First-principles data

* the gas-phase reaction CI3 → CI2 + I: a collision-limit estimate on PBE0-D3(BJ) (remark: not checked against measurements) log10 of an upper bound on the high-pressure rate constant in s⁻¹ (200 °C) -5.8, log10 of an upper bound on the high-pressure rate constant in s⁻¹ (300 °C) -2.0, log10 of an upper bound on the high-pressure rate constant in s⁻¹ (400 °C) 0.7
* amorphous Al2O3 surface with an OH density of 7.2 nm⁻², reaction [C4H10O3Si]H* + MoO2Cl2 → [C4H10O3Si]MoO2Cl* + HCl at a full inhibitor layer of butyltrihydroxysilane (bound by Si(nBu)(OH)3 + OH* → SiC4H11O3* + H2O; 3.6 per nm²), lateral cell area: 1.11 nm²: r2SCAN+rVV10 (remark: not checked against measurements; an unconfirmed saddle; one patch of a glass that a learned potential made; the slab has a lower form) transition-state energy (relative to the separated reactants) -0.01 eV, activation barrier (from the adsorbed state) 0.83 eV
* the gas-phase reaction HfCl(OMe)3 → HfCl(OMe)2 + OMe: a collision-limit estimate on ωB97M(2)//PBE0-D3(BJ) (remark: not checked against measurements) log10 of an upper bound on the high-pressure rate constant in s⁻¹ (200 °C) -35.4, log10 of an upper bound on the high-pressure rate constant in s⁻¹ (300 °C) -25.8, log10 of an upper bound on the high-pressure rate constant in s⁻¹ (400 °C) -19.0
* reaction Rh(acac)(cod)* + O* → Rh(cyclo[CCH2CH2CHCHCH2CH2CH])(acac)* + OH* on Rh(211), acac: acetylacetonate, cod: 1,5-cyclooctadiene: harmonic transition-state theory on optB88-vdW//rev-vdW-DF2 (remark: the same calculation in rev-vdW-DF2 missed its lab check on barriers) log10 of the forward rate constant in s⁻¹ (200 °C, per site at unit coverages) 2.8, log10 of the forward rate constant in s⁻¹ (300 °C, per site at unit coverages) 4.7, log10 of the forward rate constant in s⁻¹ (400 °C, per site at unit coverages) 6.0, log10 of the backward rate constant in s⁻¹ (300 °C, per site at unit coverages) -4.9